Simulation summary

formula  symmetry  case  functional  result
In2Si2O7  C2/m  -1.6% uniaxial strain along [010]  r2SCAN  distance from In to its farthest first-shell neighbor 2.254 Å; mean transverse strain ε_trans 0.503 %
calcium ferrite-type SrIn2O4  -  +1.2% uniaxial strain along [001]  r2SCAN  distance from In to its farthest first-shell neighbor 2.239 Å
InAlGa2TeSe3  Cm  +0.8% biaxial strain in the (100) plane  r²SCAN+D3(BJ)  distance from In to its farthest first-shell neighbor 2.766 Å; out-of-plane strain ε_⊥ for the (100) orientation -0.571 %
Ga2InAsSb2  Imm2  +1.5% uniaxial strain along [001]  r2SCAN  distance from In to its farthest first-shell neighbor 2.798 Å; mean transverse strain ε_trans -0.463 %
In4GaPAs4  Imm2  -1.6% uniaxial strain along [010]  r2SCAN  distance from In to its farthest first-shell neighbor 2.629 Å; mean transverse strain ε_trans 0.419 %
Sr2Cd4AlInSi2  C2  at 1.5 GPa  r2SCAN  distance from In to its farthest first-shell neighbor 3.148 Å; relative change in volume ΔV/V_0 -2.642 %
Hf3TiIn  Imm2  +1% uniaxial strain along [100]  r2SCAN  distance from In to its farthest first-shell neighbor 3.293 Å; mean transverse strain ε_trans -0.433 %
Y2ScInN4  Pmmm  at 5 GPa  r2SCAN  distance from In to its farthest first-shell neighbor 2.426 Å; relative change in volume ΔV/V_0 -2.621 %
super-Cmcm InSb  -  +2.4% uniaxial strain along [100]  PBEsol  distance from In to its farthest first-shell neighbor 3.524 Å; mean transverse strain ε_trans -0.155 %
In2GaAlAs3P  Cm  +1% biaxial strain in the (001) plane  HSE06  distance from In to its farthest first-shell neighbor 2.662 Å; out-of-plane strain ε_⊥ for the (001) orientation -0.793 %
orthorhombic Ba2In2O5  -  -  r2SCAN  distance from In to its farthest first-shell neighbor 2.318 Å
CuInSSe  I2_12_12_1  -  r2SCAN  distance from In to its farthest first-shell neighbor 2.596 Å
AlIn3N2PAs  P1  -  HSE06  distance from In to its farthest first-shell neighbor 2.212 Å
WInO4  Cmmm  -  r2SCAN  distance from In to its farthest first-shell neighbor 2.157 Å
Ba3In2As3P  C2  at 1 GPa  HSE06  distance from In to its farthest first-shell neighbor 2.720 Å; relative change in volume ΔV/V_0 -2.358 %
AlInSi2S6  Cm  -1.2% uniaxial strain along [100]  r²SCAN+D3(BJ)  distance from In to its farthest first-shell neighbor 2.836 Å; mean transverse strain ε_trans 0.401 %
Cs2NaInI4  P2/m  +2% biaxial strain in the (001) plane  r2SCAN  distance from In to its farthest first-shell neighbor 3.543 Å; out-of-plane strain ε_⊥ for the (001) orientation -2.385 %
MgCu2In2S5  Cm  +1.5% biaxial strain in the (010) plane  r2SCAN  distance from In to its farthest first-shell neighbor 2.539 Å; out-of-plane strain ε_⊥ for the (010) orientation -1.166 %
La2InGa3Al4  Amm2  -0.8% uniaxial strain along [001]  r2SCAN  distance from In to its farthest first-shell neighbor 2.753 Å; mean transverse strain ε_trans 0.293 %
IrIn2  C2/m  +3% biaxial strain in the (001) plane  r2SCAN  distance from In to its farthest first-shell neighbor 3.326 Å; out-of-plane strain ε_⊥ for the (001) orientation -3.501 %
InVO4-V  -  -0.75% biaxial strain in the (100) plane  r2SCAN  distance from In to its farthest first-shell neighbor 2.295 Å; out-of-plane strain ε_⊥ for the (100) orientation 0.701 %
CsYIn2I4Br2  P1  +1% uniaxial strain along [001]  PBEsol  distance from In to its farthest first-shell neighbor 3.434 Å; mean transverse strain ε_trans -0.309 %
InAl2N3  Imm2  -  r2SCAN  distance from In to its farthest first-shell neighbor 2.172 Å
Rb2KInBr4  P2/m  +1% uniaxial strain along [001]  r2SCAN  distance from In to its farthest first-shell neighbor 3.354 Å; mean transverse strain ε_trans -0.372 %